Computed values

[r²SCAN] Ba3Au3Sn8 (C2/m, monoclinic): mean Bader basin volume (Ba) = 28.2 Å³, mean Bader basin volume (Au) = 29.1 Å³, mean Bader basin volume (Sn) = 30.7 Å³
[r²SCAN] RbLi6(BO3)2F (Pnma, orthorhombic): mean Bader basin volume (Rb) = 26.7 Å³, mean Bader basin volume (Li) = 2.9 Å³, mean Bader basin volume (B) = 1.7 Å³, mean Bader basin volume (O) = 17.1 Å³, mean Bader basin volume (F) = 19.0 Å³
[r²SCAN] Y2Au4Ga3Ge (P-4m2, tetragonal): mean Bader basin volume (Y) = 16.7 Å³, mean Bader basin volume (Au) = 24.7 Å³, mean Bader basin volume (Ga) = 15.4 Å³, mean Bader basin volume (Ge) = 18.3 Å³
[r²SCAN] Hf2TiRh3 (Immm, orthorhombic): mean Bader basin volume (Hf) = 13.6 Å³, mean Bader basin volume (Ti) = 9.2 Å³, mean Bader basin volume (Rh) = 21.2 Å³
[r²SCAN] Mg3In4Sn4 (C2/m, monoclinic): mean Bader basin volume (Mg) = 8.1 Å³, mean Bader basin volume (In) = 29.0 Å³, mean Bader basin volume (Sn) = 34.9 Å³
[r²SCAN] VNi4Pd3 (I4/mmm): mean Bader basin volume (V) = 9.5 Å³, mean Bader basin volume (Ni) = 11.2 Å³, mean Bader basin volume (Pd) = 15.0 Å³
[r²SCAN] Ti4NbZn (C2/m): mean Bader basin volume (Ti) = 13.9 Å³, mean Bader basin volume (Nb) = 23.9 Å³, mean Bader basin volume (Zn) = 20.2 Å³
[r²SCAN] HfZrCoCu (Amm2, orthorhombic): mean Bader basin volume (Hf) = 15.2 Å³, mean Bader basin volume (Zr) = 14.8 Å³, mean Bader basin volume (Co) = 18.7 Å³, mean Bader basin volume (Cu) = 18.0 Å³
[r²SCAN+rVV10] Gd2MgSe4 (Fd-3m): mean Bader basin volume (Gd) = 17.3 Å³, mean Bader basin volume (Mg) = 7.2 Å³, mean Bader basin volume (Se) = 39.2 Å³
[r²SCAN] Mg2NiCuGe2 (Ibam, orthorhombic): mean Bader basin volume (Mg) = 6.3 Å³, mean Bader basin volume (Ni) = 14.5 Å³, mean Bader basin volume (Cu) = 14.8 Å³, mean Bader basin volume (Ge) = 26.9 Å³
[r²SCAN+rVV10] BiPt2Se3 (P-3m1, trigonal): mean Bader basin volume (Bi) = 24.8 Å³, mean Bader basin volume (Pt) = 19.8 Å³, mean Bader basin volume (Se) = 22.6 Å³
[r²SCAN] Na2Rh2NpS6 (C2/m, monoclinic): mean Bader basin volume (Na) = 9.6 Å³, mean Bader basin volume (Rh) = 14.1 Å³, mean Bader basin volume (Np) = 18.6 Å³, mean Bader basin volume (S) = 26.6 Å³
[r²SCAN] MgP2 (P43212, tetragonal): mean Bader basin volume (Mg) = 7.3 Å³, mean Bader basin volume (P) = 30.9 Å³
[r²SCAN+rVV10] CsNaWS4 (P21/m, monoclinic): mean Bader basin volume (Cs) = 38.1 Å³, mean Bader basin volume (Na) = 9.9 Å³, mean Bader basin volume (W) = 14.8 Å³, mean Bader basin volume (S) = 34.6 Å³
[r²SCAN+rVV10] VF5 (P21): mean Bader basin volume (V) = 5.9 Å³, mean Bader basin volume (F) = 14.0 Å³
[r²SCAN] Mg6AgIn5 (Cmmm, orthorhombic): mean Bader basin volume (Mg) = 7.9 Å³, mean Bader basin volume (Ag) = 31.9 Å³, mean Bader basin volume (In) = 36.7 Å³
[r²SCAN] Ra3Ge2B6O16 (P-1, triclinic): mean Bader basin volume (Ra) = 26.9 Å³, mean Bader basin volume (Ge) = 7.7 Å³, mean Bader basin volume (B) = 1.3 Å³, mean Bader basin volume (O) = 14.4 Å³
[r²SCAN] BaB2S4 (Cccm, orthorhombic): mean Bader basin volume (Ba) = 27.4 Å³, mean Bader basin volume (B) = 3.8 Å³, mean Bader basin volume (S) = 28.6 Å³
[r²SCAN] RuIrZn6 (Pmm2, orthorhombic): mean Bader basin volume (Ru) = 17.6 Å³, mean Bader basin volume (Ir) = 19.9 Å³, mean Bader basin volume (Zn) = 11.8 Å³
[r²SCAN] ScZrAs2 (P4/mmm): mean Bader basin volume (Sc) = 11.0 Å³, mean Bader basin volume (Zr) = 14.4 Å³, mean Bader basin volume (As) = 28.0 Å³
[r²SCAN] Ta3Mo2Rh (Cmmm): mean Bader basin volume (Ta) = 14.8 Å³, mean Bader basin volume (Mo) = 17.4 Å³, mean Bader basin volume (Rh) = 19.0 Å³
[r²SCAN] Ag3BrF5 (C2/m, monoclinic): mean Bader basin volume (Ag) = 16.1 Å³, mean Bader basin volume (Br) = 28.3 Å³, mean Bader basin volume (F) = 14.4 Å³
[r²SCAN+U] CsPuIrO6 (C2/m, monoclinic): mean Bader basin volume (Cs) = 38.0 Å³, mean Bader basin volume (Pu) = 14.8 Å³, mean Bader basin volume (Ir) = 10.8 Å³, mean Bader basin volume (O) = 14.7 Å³
[r²SCAN+rVV10] HgGaSbTe (R3m): mean Bader basin volume (Hg) = 29.7 Å³, mean Bader basin volume (Ga) = 20.8 Å³, mean Bader basin volume (Sb) = 36.9 Å³, mean Bader basin volume (Te) = 37.9 Å³
[r²SCAN] CrPd6Au2 (P42/mnm, tetragonal): mean Bader basin volume (Cr) = 10.6 Å³, mean Bader basin volume (Pd) = 15.5 Å³, mean Bader basin volume (Au) = 17.6 Å³
[r²SCAN] Y2Pt4AgGe3 (P-4m2, tetragonal): mean Bader basin volume (Y) = 15.3 Å³, mean Bader basin volume (Pt) = 22.6 Å³, mean Bader basin volume (Ag) = 17.7 Å³, mean Bader basin volume (Ge) = 15.8 Å³
[r²SCAN] SrAg5Ga2 (Immm, orthorhombic): mean Bader basin volume (Sr) = 19.9 Å³, mean Bader basin volume (Ag) = 21.4 Å³, mean Bader basin volume (Ga) = 18.2 Å³
[r²SCAN] La2ZrZn (P4mm): mean Bader basin volume (La) = 30.3 Å³, mean Bader basin volume (Zr) = 23.8 Å³, mean Bader basin volume (Zn) = 24.3 Å³
[r²SCAN+rVV10] Cs4GeBr6 (R-3c): mean Bader basin volume (Cs) = 38.8 Å³, mean Bader basin volume (Ge) = 18.1 Å³, mean Bader basin volume (Br) = 41.3 Å³
[r²SCAN] FeSn3Se (Pm-3m, cubic): mean Bader basin volume (Fe) = 14.1 Å³, mean Bader basin volume (Sn) = 23.3 Å³, mean Bader basin volume (Se) = 32.6 Å³
[r²SCAN+U] Na4Ni(P2O7)F2 (Imma, orthorhombic): mean Bader basin volume (Na) = 9.0 Å³, mean Bader basin volume (Ni) = 8.6 Å³, mean Bader basin volume (P) = 2.9 Å³, mean Bader basin volume (O) = 17.3 Å³, mean Bader basin volume (F) = 15.9 Å³
[r²SCAN+rVV10] RbKGeSe2S (C2/m, monoclinic): mean Bader basin volume (Rb) = 29.3 Å³, mean Bader basin volume (K) = 22.1 Å³, mean Bader basin volume (Ge) = 15.1 Å³, mean Bader basin volume (Se) = 40.0 Å³, mean Bader basin volume (S) = 38.1 Å³